First-principles data

| Compound | Case | Theory | Remark | ΔBE(Zn 2p) relative to the Zn mean in the defect-free film [eV] |
|---|---|---|---|---|
| amorphous InGaZnO4 | Zn atom (neighbours O at 1.89, 1.91, 1.99 and 2.14 Å; nearest metal Zn at 2.83 Å; 2.48 Å from the defect) at an O vacancy (charge +2; the missing O was bonded to 1 In and 2 Zn; nearest metals In at 2.2 Å, Zn at 2.4 Å, Zn at 2.5 Å, Ga at 2.7 Å and Ga at 2.8 Å) | r2SCAN ΔSCF | not checked against measurements; a learned potential made the glass; without the cell's charged background, about 0.2 eV higher per unit of positive charge | 0.31 |